First-principles data

orthorhombic As1 In3 Sb2 (Imm2), at 4 GPa | PET-OMat-S (machine-learned potential) | atomic volume: 31.4 Å^3/atom
wurtzite GaAs (P63mc) | GW (G₀W₀@LDA) | computed minimum direct energy gap: 0.918 eV [measured: GaAs (cubic, F-43m): band gap 1.4 eV (298 K)]
monoclinic N3 Nb2 Zr1 (P2/m) | PBE | atomic volume: 11.3 Å^3/atom
tetragonal In2 Li1 Mg2 Sc3 (P-4m2) | optB88-vdW | DOS at E_F: 0.816 states/eV per atom